First-principles data

When an In atom (neighbours O at 2.11, 2.21, 2.23, 2.24 and 2.26 Å; nearest metal Zn at 2.96 Å; 1.99 Å from the defect) at an O vacancy holding one H (charge 0; as H on metal; the missing O was bonded to 3 In; nearest metals In at 1.8 Å, In at 2.0 Å, In at 2.2 Å, Zn at 3.1 Å and Zn at 3.3 Å) in low-density a-InGaZnO4 model with ρ = 4.75 g·cm⁻³ is calculated with HSE06 on r2SCAN geometries (remark: not checked against measurements; a learned potential made the glass; it may ionize in a larger cell; this method's Ga and In couplings were 30 to 70% too small in two measured radicals; the isotropic part lacks core polarization; this form is never the stable one in HSE06), the isotropic hyperfine interaction with the indium-115 nucleus is 1595 MHz, the smallest-magnitude principal value of the ¹¹⁵In hyperfine tensor is 1544 MHz, the principal value of A(¹¹⁵In) with the second-largest magnitude is 1548 MHz and the ¹¹⁵In hyperfine coupling tensor principal component (largest in magnitude) is 1694 MHz.